First-principles data

With PBEsol, we obtain for a Cu3Ba2O5(010) slab (Immm) (7.9 Å thick) a workfunction of 3.91 eV. With HSE06, we obtain for an Al9TaTi2(100) slab (C2/m) (6.8 Å thick) a workfunction of 4.42 eV. Calculations on a SnBa3N(11-20) slab (P6_3/mmc) (15.1 Å thick) with PBEsol yield a workfunction of 2.34 eV. With PBEsol, we obtain for a Pd2PuSi2(100) slab (I4/mmm) (4.0 Å thick) (remark: not the ground state) a workfunction of 4.22 eV. Calculations on a sheet of FeCa2O3Br (P4/nmm) (1 monolayer) with r2SCAN+rVV10 (remark: not the ground state) yield a workfunction of 4.83 eV. With PBEsol, we obtain for a (111) film of GaMg3 (≈12 Å thick, Ga → In substitution at the outermost Ga sites) a workfunction of 3.79 eV. Calculations on a Fe2HfGe(110) slab (Fm-3m) (16.7 Å thick) with PBEsol (remark: doubtful) yield a workfunction of 4.33 eV. Calculations on a Pd4Rh(10-11) slab (R-3m) (7.1 Å thick) with r2SCAN yield a workfunction of 4.91 eV.